| crystal | space group | case | method | remark | isotropic ⁴³Ca hyperfine coupling a [MHz] | anisotropic ⁴³Ca hyperfine constant b (A∥ = a + 2b) [MHz] |
|---|---|---|---|---|---|---|
| m-HfO2 | - | substitutional W impurity at the Hf site next to a substitutional Ca impurity at the Hf site (W_Hf–Ca_Hf), charge -2, spin 1, about C1 symmetry, nucleus: Ca with 7 O at 2.20 to 2.42 Å, part of the defect, 3.29 Å from the atom with the most spin | PBEsol on HSE06 geometries | the isotropic part lacks core polarization | -0.92 | -0.16 |
| β-Ga2O3 | No. 12 | substitutional Sn impurity at the Ga site next to a substitutional Ca impurity at the Ga site (Sn_Ga–Ca_Ga), charge +1, spin 1/2, on the Ga site with 6 O at a mean 2.00 Å and the Ga site with 6 O at a mean 2.00 Å, about C1 symmetry, nucleus: Ca with 6 O at 2.12 to 2.32 Å, part of the defect, 2.3 Å from the atom with the most spin | r2SCAN on HSE06 geometries | the isotropic part lacks core polarization | 2.56 | -0.38 |